DFT results

Formula, Symmetry, Theory, Result
orthorhombic As2Sc3, No. 62, DFT (r2SCAN), interband ε2 (0.5 eV) 37; interband ε2 (0.75 eV) 19; interband ε2 (1 eV) 16; interband ε2 (1.25 eV) 12; interband ε2 (1.5 eV) 12; interband ε2 (2 eV) 7.5
monoclinic SbSe4Te, No. 10, r²SCAN+rVV10, interband ε2 (3 eV) 26; interband ε2 (5 eV) 7.7
L21 Cu2InTb, -, DFT (r2SCAN), interband ε2 (0.5 eV) 16; interband ε2 (0.75 eV) 24; interband ε2 (1 eV) 27; interband ε2 (1.25 eV) 22; interband ε2 (1.5 eV) 18; interband ε2 (2 eV) 16
tetragonal Cu4LaSb3, No. 123, DFT (r2SCAN), interband ε2 (0.5 eV) 31; interband ε2 (0.75 eV) 18; interband ε2 (1 eV) 25; interband ε2 (1.25 eV) 32; interband ε2 (1.5 eV) 27; interband ε2 (2 eV) 23
hexagonal Ag6BaIn4, No. 174, DFT (r2SCAN), interband ε2 (3 eV) 7.4; interband ε2 (5 eV) 3.5
rhombohedral ordered HgTe0.5S0.5, No. 160, r²SCAN+rVV10, interband ε2 (0.5 eV) 4.5; interband ε2 (0.75 eV) 3.5; interband ε2 (1 eV) 3.6; interband ε2 (1.25 eV) 3.6; interband ε2 (1.5 eV) 3.6; interband ε2 (2 eV) 8.4
orthorhombic Cr2FO3, No. 74, r²SCAN+U, interband ε2 (3 eV) 1.4; interband ε2 (5 eV) 5.2
Zr8O3N2, C2/m, DFT (r2SCAN), interband ε2 (3 eV) 13; interband ε2 (5 eV) 6.9